DFT results

| Formula | Symmetry | Case | Method | Remark | Substitution energy [eV] |
|---|---|---|---|---|---|
| CaTi2O4-type Al₂MgO₄ | - | silver replacing aluminum (AgAl), 1 in 12 | DFT (PBEsol) | - | 9.2 |
| TiSi₄C₅ | #8 | phosphorus replacing silicon (PSi) (site 4 of 4), 1 in 12 | rev-vdW-DF2 | doubtful: it includes the strain energy of another functional's geometry | 1.1 |
| AgInZrTe3 | P-1 | As substituting for Te (3-fold site), 1 in 18 | hybrid DFT (HSE06) | doubtful: it includes the strain energy of another functional's geometry | 0.7 |
| Cu₄Ba₂GeSb₃ | #21 | arsenic replacing antimony (AsSb) (4-fold site), 1 in 9 | DFT (PBEsol) | - | -0.1 |
| CuYS₂ | #62 | selenium replacing sulfur (SeS) (4-fold site), 1 in 16 | LAK | doubtful: it includes the strain energy of another functional's geometry | 0.7 |
| Pd₂Pt₅Mg | #12 | silver replacing palladium (AgPd), 1 in 8 | PET-OMat-S (machine-learned potential) | - | 0.3 |
| Ga₅N₄As | #160 | phosphorus replacing nitrogen (PN) (site 2 of 4), 1 in 16 | r2SCAN+SOC | - | 1.3 |
| MgNa₄Ge₂Se₆ | #5 | calcium replacing sodium (CaNa) (site 4 of 4), 1 in 8 | DFT (PBEsol) | - | -0.9 |